First-principles data

crystal  space group  theory  result
La2Au5Al3  Ibam, orthorhombic  DFT (r2SCAN)  unscreened plasma energy of free electrons 3.24 eV; least unscreened plasma energy over polarisations 2.70 eV; lowest plasmon 11.00 eV; plasmonic quality −ε1/ε2 at 633 nm 0.78; sunlight absorbed by an opaque piece 33 %; daylight through a 10 nm film 37 %
Pt5GaSn  P4/mmm, tetragonal  DFT (r2SCAN)  unscreened plasma energy of free electrons 4.15 eV; least unscreened plasma energy over polarisations 3.81 eV; lowest plasmon 20.54 eV; plasmonic quality −ε1/ε2 at 633 nm 0.12; sunlight absorbed by an opaque piece 37 %; daylight through a 10 nm film 15 %
NiPtTe3  R-3m, rhombohedral  r²SCAN+rVV10  unscreened plasma energy of free electrons 3.37 eV; least unscreened plasma energy over polarisations 2.07 eV; lowest plasmon 18.79 eV; plasmonic quality −ε1/ε2 at 633 nm 0.19; sunlight absorbed by an opaque piece 40 %; daylight through a 10 nm film 23 %
Y3Mg3IrPt2  P-62m, hexagonal  DFT (r2SCAN)  unscreened plasma energy of free electrons 3.11 eV; least unscreened plasma energy over polarisations 2.52 eV; lowest plasmon 11.75 eV; plasmonic quality −ε1/ε2 at 633 nm 0.44; sunlight absorbed by an opaque piece 40 %; daylight through a 10 nm film 32 %
Ag3Zn4Al4  P-1, triclinic  DFT (r2SCAN)  unscreened plasma energy of free electrons 7.50 eV; least unscreened plasma energy over polarisations 6.55 eV; lowest plasmon 12.68 eV; plasmonic quality −ε1/ε2 at 633 nm 1.5; sunlight absorbed by an opaque piece 18 %; daylight through a 10 nm film 19 %
Ca4Cu3Ag  Pmm2, orthorhombic  DFT (r2SCAN)  unscreened plasma energy of free electrons 4.74 eV; least unscreened plasma energy over polarisations 3.74 eV; lowest plasmon 8.73 eV; plasmonic quality −ε1/ε2 at 633 nm 0.74; sunlight absorbed by an opaque piece 31 %; daylight through a 10 nm film 42 %
Mg2Cu2Al  Immm, orthorhombic  DFT (r2SCAN)  unscreened plasma energy of free electrons 6.69 eV; least unscreened plasma energy over polarisations 5.17 eV; lowest plasmon 12.97 eV; plasmonic quality −ε1/ε2 at 633 nm 0.59; sunlight absorbed by an opaque piece 25 %; daylight through a 10 nm film 22 %
AsTe5  Cmmm  r²SCAN+rVV10  unscreened plasma energy of free electrons 6.37 eV; least unscreened plasma energy over polarisations 4.07 eV; lowest plasmon 5.66 eV; plasmonic quality −ε1/ε2 at 633 nm 1.9; sunlight absorbed by an opaque piece 14 %; daylight through a 10 nm film 20 %
YMg3Ni2  C2/m, monoclinic  DFT (r2SCAN)  unscreened plasma energy of free electrons 3.35 eV; least unscreened plasma energy over polarisations 2.97 eV; lowest plasmon 11.42 eV; plasmonic quality −ε1/ε2 at 633 nm 0.44; sunlight absorbed by an opaque piece 34 %; daylight through a 10 nm film 30 %
Ag5Au2Bi  Immm  DFT (r2SCAN)  unscreened plasma energy of free electrons 6.40 eV; least unscreened plasma energy over polarisations 6.25 eV; plasmonic quality −ε1/ε2 at 633 nm 1.1; sunlight absorbed by an opaque piece 24 %; daylight through a 10 nm film 28 %; width of hyperbolic range 0.00 eV
TiPd2Au3  P21/m  DFT (r2SCAN)  unscreened plasma energy of free electrons 3.02 eV; least unscreened plasma energy over polarisations 2.55 eV; lowest plasmon 21.71 eV; sunlight absorbed by an opaque piece 39 %; daylight through a 10 nm film 12 %; width of hyperbolic range 0.00 eV
W2As3  C2/m  DFT (r2SCAN)  unscreened plasma energy of free electrons 2.41 eV; least unscreened plasma energy over polarisations 2.12 eV; lowest plasmon 22.68 eV; sunlight absorbed by an opaque piece 52 %; daylight through a 10 nm film 28 %; width of hyperbolic range 0.00 eV
Ni3RhTe8  C2/m, monoclinic  r²SCAN+rVV10  unscreened plasma energy of free electrons 3.61 eV; least unscreened plasma energy over polarisations 3.18 eV; lowest plasmon 18.53 eV; plasmonic quality −ε1/ε2 at 633 nm 0.35; sunlight absorbed by an opaque piece 37 %; daylight through a 10 nm film 23 %
LaIrCuGe2  I-4m2  DFT (r2SCAN)  unscreened plasma energy of free electrons 4.28 eV; least unscreened plasma energy over polarisations 3.65 eV; lowest plasmon 14.49 eV; sunlight absorbed by an opaque piece 46 %; daylight through a 10 nm film 35 %; width of hyperbolic range 0.00 eV
EuAuP  P6_3/mmc, hexagonal  DFT (r2SCAN)  unscreened plasma energy of free electrons 1.59 eV; least unscreened plasma energy over polarisations 1.02 eV; lowest plasmon 13.90 eV; sunlight absorbed by an opaque piece 61 %; daylight through a 10 nm film 31 %; width of hyperbolic range 0.00 eV
NiPtP  P2_1/m, monoclinic  DFT (r2SCAN)  unscreened plasma energy of free electrons 5.15 eV; least unscreened plasma energy over polarisations 4.37 eV; lowest plasmon 21.37 eV; plasmonic quality −ε1/ε2 at 633 nm 0.19; sunlight absorbed by an opaque piece 40 %; daylight through a 10 nm film 31 %